HSE run on RuPtZnAl in F-43m finished: calculated band gap = 0.00 eV
HSE run on ScAlInGaO6 in R3 finished: calculated band gap = 4.78 eV
HISS run on RhIn2(10-10) surface in P-62m, slab thickness = 12.8 Å finished: calculated band gap = 0.00 eV
r²SCAN run on Sr2MnO3Cl(100) surface in P4/nmm, slab thickness = 9.6 Å finished: calculated band gap = 0.00 eV
HSE run on YAu2In, (11-20)-oriented film, ≈9-Å-thick layer, indices in the ordered crystal's lattice basis finished: calculated band gap = 0.00 eV
r²SCAN run on Ca3Ag3AsSb2(10-10) surface in P-62m, slab thickness = 19.0 Å finished: calculated band gap = 0.00 eV
HSE run on BaSr3Pd4Te4 in C2 finished: calculated band gap = 0.77 eV
HSE12s run on RbLiTeCl6(11-20) surface in P312, slab thickness = 9.9 Å finished: calculated band gap = 3.15 eV
r²SCAN run on Sc2FeCo3, (10-10)-oriented film, ≈8-Å-thick layer, indices in the ordered crystal's lattice basis finished: calculated band gap = 0.00 eV
HSE run on Y2Sc6Sb3As5 in Imm2 finished: calculated band gap = 0.00 eV
r²SCAN run on MgPd8(100) surface in I4/mmm, slab thickness = 12.4 Å finished: calculated band gap = 0.00 eV
HSE run on TiTaCu(100) surface in P4/nmm, slab thickness = 6.4 Å finished: calculated band gap = 0.00 eV
HSE12 run on BaSr4Ca8 in C2/m, (110) surface, 5.2 Å film finished: calculated band gap = 0.00 eV
HSE run on Ti3TaW4 in Cmm2 finished: calculated band gap = 0.00 eV
HISS run on BaCuSi(001) surface in P213, slab thickness = 9.8 Å finished: calculated band gap = 0.00 eV
HSE run on Ti2Al(10-10) surface in P63/mmc, slab thickness = 3.9 Å finished: calculated band gap = 0.00 eV
HSE06+D3(BJ) run on PdSeS in P3m1, sheet, 3 layers finished: calculated band gap = 0.00 eV; vs lab value: bulk PdSeS (PdS2 type): band gap = 0.65 eV
r²SCAN run on KLiSeO4 in Imm2 finished: calculated band gap = 4.69 eV
optPBE-vdW run on ScSbTe in Pnma (remark: doubtful: the gap is so narrow that the bands may be crossed or inverted) finished: calculated band gap = 0.08 eV
vdW-DF-cx run on Al5P2As3 in C2, (100) surface, 13.3 Å film finished: calculated band gap = 0.46 eV
HSE run on Ti2Nb3Ru5, (100) film, about 13 Å thick ({211} on the underlying cubic axes), with Ni for the outermost Ru finished: calculated band gap = 0.00 eV
GGA-PBEsol run on Ti3MoCo2Ge3 in Amm2 finished: calculated band gap = 0.00 eV
HISS run on Be2HgZnTe4(11-20) surface in P3m1, slab thickness = 8.3 Å finished: calculated band gap = 2.75 eV
r²SCAN run on NbV3O10 in P1 finished: calculated band gap = 2.01 eV